First-principles data

r2SCAN predicts that MgCd$_{2}$Hg$_{3}$O$_{6}$ [Cm] (remark: doubtful: it includes the strain energy of another functional's geometry) has an enthalpy of formation of -0.98 eV per atom.

HSE06@PBE predicts that a molybdenum-for-niobium substitution (Mo$_{Nb}$) in TaNbO$_{5}$ [P1] (1 in 4) has a calculated max. energy gap near E$_{F}$ of 1.981 eV, a calculated E$_{LUMO}$ − E$_{HOMO}$ of 1.728 eV and a largest atomic spin magnetic moment of 0.758 μB.

SevenNet-l3i5 (machine-learned potential) gives a tellurium-for-phosphorus substitution (Te$_{P}$) in CsMn$_{2}$P$_{2}$ [I4/mmm] (1 in 10) a substitutional energy of 0.67 eV.

PBEsol predicts that TaSiAs (1 0 0) [P4/nmm] (5.2 Å film) has an E$_{surf}$ of 2.24 J/m².